Computed values

Al2In2SeS3 (Cm) | HSE06 (remark: doubtful: it includes the strain energy of another functional's geometry) | formation energy: -0.9 eV per atom
(001)-oriented InCu3Au surface (Imma), 12.7 Å film | optPBE-vdW | work function φ: 4.4 eV
Cr3Ru (P4/mmm), (110) surface, 8.0 Å film | TM (remark: doubtful) | magnetization M: 0.5 μ_B/atom
(001)-oriented Ga3Ni2Ca2 surface (C2/m), 12.3 Å film | r2SCAN | work function φ: 3.6 eV
FeCo4Ge, (100) film, about 15 Å thick (on the ordered crystal's own axes), with Ni for the outermost Co | HSE06 | mean density of states in a window of roughly ±0.2 eV centred on EF: 0.267 states/eV per atom | spin polarisation in the vicinity of the Fermi level: -17.91 % | max. atomic spin moment ms: 3.274 μB
Y2Rh2Au (P4/mbm) | r2SCAN | mean atomic volume: 20 A^3/atom
CuPd3Fe (Cmcm) | PBEsol | min. optical phonon freq. at Γ (imag. as negative): 98.99 cm-1
MnYGe (Pnma), manganese-site zinc, 1 in 8 | PBEsol | substitutional energy: -0.4 eV
SnSiO4 (Cmmm), Bi substituting for Si, 1 in 4 | r2SCAN | unit-cell parameter a: 6.510 angstrom | cell parameter along the b axis: 6.520 angstrom | c: 3.035 angstrom | average distance from the dopant site to its 6 nearest neighbors: 2.170 angstrom | relative variation of the volume per atom: 8.996 %
Ir3Ca5O12 (P-62m), oxygen-site phosphorus (5-fold site), 1 in 24 | MACE-MPA-0 (machine-learned potential) | substitutional energy: 5.2 eV
(11-20)-oriented InTi4GeC2 surface (P-6m2), 7.7 Å film | PBEsol | surface energy γ: 2.5 J m⁻²
(110)-oriented ZnAgSc4 surface (P4/mmm), 9.2 Å film | BLYP | mean density of states in a window of roughly ±0.2 eV centred on EF: 1.496 states/eV per atom
CoTeBr (C2/m), two-dimensional crystal, 5 layers | N12-SX | electron affinity χ: 3.9 eV
(100)-oriented CrNa3O4 surface (I-42m), 10.0 Å film | r²SCAN+rVV10 | mean density of states in a window of roughly ±0.2 eV centred on EF: 0.307 states/eV per atom | spin polarisation in the vicinity of the Fermi level: 100 % | max. atomic spin moment ms: 1.073 μB
CeIrAlH2 (P63/mmc), N substituting for H, 1 in 12 | r2SCAN (remark: doubtful) | total spin magnetic moment of the cell: 6.014 μB
Al2Ru5Ta2Ti (P4/mmm), ruthenium-site iron (next to 8 Al), 20% Fe | r²SCAN+rVV10 | mean density of states in a window of roughly ±0.4 eV centred on EF: 0.473 states/eV per atom
Sn2NiRuTa2 (I-42d) | LAK | hole effective mass mh* harmonically averaged over directions: 0.537 m0
Cs2Fe2TeI7 (P1), far pair | HSE06 (remark: not the ground state) | calculated maximum gap around the Fermi energy: 0.691 eV | calculated ε(lowest unoccupied) − ε(highest occupied): 0.691 eV | total spin magnetic moment of the cell: 18 μB | max. atomic spin moment ms: 3.841 μB
(10-11)-oriented Ga4Mn3 surface (R-3m), 7.1 Å film | r2SCAN | magnetization M: 1.6 μ_B/atom
Ni2La2GeSi (P4mm), silicon-site indium, 1 in 4 | r²SCAN+rVV10 | substitutional energy: 0.8 eV
(100)-oriented CoRhSrAs2 surface (I-4m2), 5.9 Å film | HSE06 | work function φ: 4.1 eV
In2IrO6 (P42/mnm) | HSE06 (remark: doubtful) | calculated bandgap energy: 1.0 eV
(100)-oriented AlIn8 surface (I4/mmm), 20.3 Å film | HISS | calculated bandgap energy: 0.0 eV
Al8ZrB18 (R-3m), far pair | MS2 | mean density of states in a window of roughly ±0.4 eV centred on EF: 0.126 states/eV per atom